Computed values

We ran M05-2X on CdInGaTe4 (I-4) and found that its calculated minimum direct band gap is 4.076 eV.

Measurements on Ga2Se3 (phase not stated) find a formation enthalpy of -405.85 kJ/mol (298 K). When β-digallium triselenide is calculated with r2SCAN meta-GGA, the formation energy from the elements is -0.70 eV per atom.

When CsYS2 (R-3m) is calculated with DFT-LDA, the mean atomic volume is 27.1 Å3/atom.

When Ba4SrO5 (I4/m) is calculated with evGW0@r2SCAN, the calculated bandgap is 3.54 eV.

When dimagnesium carbide (Mg2C) (Fm-3m) (biaxially strained by +3% in the (001) plane, cell otherwise fixed) is calculated with BLYP (remark: doubtful), the mean high-frequency relative permittivity is 9.237 and the n_avg (long-wavelength limit, mean over directions) is 3.039.

When PtGaF6 (C2/m) is calculated with rVV10 (remark: without LO-TO splitting), the ω_max(Γ) is 535 cm⁻¹.

We ran DFT-LDA on MgHgO2 (R-3m) and found that its electron band mass is 0.42 m_0.

When CsLaS2 (R3m) is calculated with r2SCANh, the calculated bandgap is 3.59 eV.

When MgRhCuZn (Pmmm) is calculated with r2SCAN+SOC, the electronic density of states near the Fermi level (within about 0.2 eV) is 0.263 states/eV per atom and the avg. Fermi velocity vF is 6.930 10⁵ m/s.

We ran optB88-vdW on Z phase (TaCrN) (remark: without LO-TO splitting) and found that its ω_max(Γ) is 577 cm⁻¹.

When MgNiO2 (I41/amd) is calculated with r2SCAN meta-GGA (remark: not the ground state), the magnetic moment per atom is 0.50 μB/atom.

We ran r2SCAN meta-GGA on WMoPt2 (I4/mmm) and found that its mass density is 18.28 g/cm³, its ⟨dNN⟩ is 2.714 Å, its lattice parameter a is 3.838 Å, its unit-cell edge length c is 8.263 Å and its average of the 12 shortest interatomic distances from the Pt site is 2.784 Å.